amorphous In-Zn oxide (In:Zn = 5:1), O atom (bonded to 4 In; 3.40 Å from the defect) at an O vacancy holding one H (charge +1; as H on metal; the missing O was bonded to 4 In; nearest metals In at 2.2 Å, In at 2.3 Å, In at 2.5 Å, In at 2.7 Å and Zn at 2.9 Å)
functional: r2SCAN
remark: not checked against measurements; a learned potential made the glass; without the cell's charged background, about 0.2 eV higher per unit of positive charge; with the core hole its sign may differ
initial-state O 1s binding-energy shift (relative to its element's mean in the defect-free film): -0.01 eV
initial-state O 1s binding-energy shift (relative to the same atom without the defect): -0.07 eV

Cl-loss channel forming Ga(AsH3)⁻ in DEA to gaseous GaCl(AsH3)
functional: ωB97M-V//ωB97X-D3(BJ)
remark: not checked against measurements
thermochemical threshold energy at 0 K: 4.45 eV

gas-phase reaction Al(CH3)3 + SiF(OSiH3)3 → Al(CH3)2F + Si(CH3)(OSiH3)3, second reactant: a molecular model of a fluoride; surface modeled: silica
functional: ωB97M-V//ωB97X-D3(BJ)
remark: not checked against measurements
activation enthalpy at 298 K (from separated reactants, singlet path): 37.2 kJ/mol

aqueous Ge–O bond hydrolysis in the SiGe oxide cluster model Ge(OH)2F-OSiH3, 3 additional explicit water molecules, pure water, associative mechanism
functional: r²SCAN-D4/SMD//B3LYP-D4
remark: this method missed its lab check
Gibbs energy of the reactant complex relative to the separated reactants (25 °C): 4.4 kJ/mol
Gibbs energy of the first transition state relative to the separated reactants (Ge-O forms, 25 °C): 14.5 kJ/mol
Gibbs energy of the first intermediate relative to the separated reactants (adduct, 25 °C): -10.9 kJ/mol
Gibbs energy of the second intermediate relative to the separated reactants (adduct, 25 °C): 1.4 kJ/mol
Gibbs energy of the third intermediate relative to the separated reactants (adduct, 25 °C): 6.5 kJ/mol
Gibbs energy of the fourth transition state relative to the separated reactants (Ge-O breaks, 25 °C): 19.3 kJ/mol

amorphous Al2O3 with 7.2×10¹⁴ OH/cm², reaction [C4H4N]* + MoO2Cl2 → Cl* + [C4H4N]MoO2Cl at a full inhibitor layer of pyrrole (bound by pyrrole + OH* → C4H4N* + H2O; 2.7 per nm²), less one molecule per cell,, 10 Pa gas pressure, 1.11 nm² cell
functional: transition-state theory on r²SCAN+rVV10
remark: not checked against measurements; from a constrained structure, not a true saddle; one patch of a glass that a learned potential made; the slab has a lower form; with estimated vibrations
log10 of the net rate per site in s⁻¹, ignoring competing reactions (250 °C): -1.6
log10 of the net rate per site in s⁻¹, ignoring competing reactions (400 °C): -1.3
log10 of the net rate per site in s⁻¹, ignoring competing reactions (550 °C): -1.0

titanium (P63/mmc, No. 194), substitutional Mg solute on the Ti site at the (0001) deformation fault (I2)
functional: r2SCAN
remark: this method missed its lab check; this method probably overstates the magnetism
change in the fault energy per 1% of sites (estimated for a dilute random solution): -14.0 mJ/m²

free-standing (112) slab of tetragonal (P42/nmc) ZrO2 with 8 cation layers, Miller indices referred to a 3.6 × 3.6 × 5.2 Å cell, 1 HF adsorbed per 37 Å² surface cell on each side
functional: r²SCAN+rVV10
remark: the same calculation in HSE06 missed its lab check; it may have no barrier to the lower form; sensitive to the arrangement of H; only metastable; the k-mesh can miss a band edge
ionisation energy (from the bulk band edge, mean of both faces): 8.65 eV

hafnium(IV) silicate (I41/amd, No. 141), P at the Si position neighboring Al at the Si position (P_{Si}–Al_{Si}), charge state 0, Cs symmetry
functional: r2SCAN
mean distance from P to 4 O neighbours (for the defect's P): 1.539 Å
net spin moment: 0 μB

reaction Co(Cp)* + O* → Co* + cyclo[CH(O)CHCHCHCH]* on Co(0001)
functional: rev-vdW-DF2
remark: this method missed its lab check; the saddle is only one stage's, and another may be higher; a lower path, on which other bonds change too, may exist; DFT didn't follow the whole path
activation barrier from the separately adsorbed reactants: 2.23 eV

amorphous In-Ga-Zn oxide (In:Ga:Zn = 2:1:1), Zn atom (bonded to 4 O at 1.86 to 2.09 Å), defect-free, quenched sample 6
functional: r²SCAN with semicore states
remark: such values missed their lab check; a learned potential made the glass
quadrupole coupling C_Q of ⁶⁷Zn: -37.6 MHz

4H-carborundum (P63mc, No. 186), Fe interstitial (Fe_{i}), 4H polytype, charge 0, spin 1, about C3v symmetry, nucleus: C with 1 Fe at 1.83 Å and 4 Si at 1.84 to 2.05 Å, 1.83 Å from the atom with the most spin
functional: r²SCAN on HSE06 geometries
net spin on the atom (in its Voronoi cell): 0.267 electrons

Si-doped zinc-blende Al0.75Sc0.25N (6.25% of cation sites) with 2.08% compensating cation vacancies, cell and ions relaxed to zero stress, single Al32Sc12Si3N48 SQS cell
functional: r²SCAN+rVV10
effective coordination number of Al: 4.0
mean bond length of Al: 1.903 Å
effective coordination number of Sc: 3.9
mean bond length of Sc: 2.065 Å
effective coordination number of Si: 3.9
mean bond length of Si: 1.763 Å

w-AlN with Ca at 6.25% of the metal sites and charge-balancing vacancies at 2.08% of the N sites, no applied stress, one SQS realization with cell contents Al45Ca3N47, uniformly poled (one domain)
functional: r²SCAN+rVV10
remark: not checked against measurements
elastic constant C11: 341 GPa
elastic constant C12: 122 GPa
elastic constant C13: 88 GPa
elastic constant C33: 283 GPa
elastic constant C44: 104 GPa

amorphous InGaZnO4, Zn atom (with a share of the trapped electrons; neighbours O at 1.93, 1.99 and 2.12 Å; nearest metal In at 2.69 Å; 2.92 Å from the defect) at interstitial H (charge -1; as a hydroxyl; nearest metals Ga at 2.5 Å, In at 2.6 Å, Zn at 2.8 Å, Zn at 2.9 Å and In at 3.1 Å)
functional: HSE06 on r²SCAN geometries
remark: such values missed their lab check; a learned potential made the glass; it may ionize in a larger cell; metals trap two of the electrons, and in HSE06 such forms are almost never as stable as charge +1
quadrupole coupling C_Q of ⁶⁷Zn: 34.0 MHz
field-gradient asymmetry η: 0.60

amorphous SiO2 with 4.1×10¹⁴ OH/cm², tris(acetylacetonato)ruthenium adsorbed on a full inhibitor layer of acetic acid (bound by AcOH + OH* → C2H3O2* + H2O; 3.4 per nm²), 1.45 nm² supercell
functional: r²SCAN+rVV10
remark: crowded by its periodic images; one patch of a glass that a learned potential made; the slab has a lower form
shortest distance from the molecule's O to an inhibitor's H: 2.11 Å
height of the precursor's Ru above the undisturbed layer's top heavy atom: 0.4 Å
net Bader charge of the adsorbed molecule: 0.04 e

CH3I adsorbed on the Si-terminated (112) surface of tetragonal MoSi2
functional: optB88-vdW//rev-vdW-DF2
remark: the same calculation in rev-vdW-DF2 missed its lab check on binding energies
harmonic free energy of adsorption at 10 Pa (200 °C): 0.52 eV
harmonic free energy of adsorption at 10 Pa (300 °C): 0.73 eV
harmonic free energy of adsorption at 10 Pa (400 °C): 0.94 eV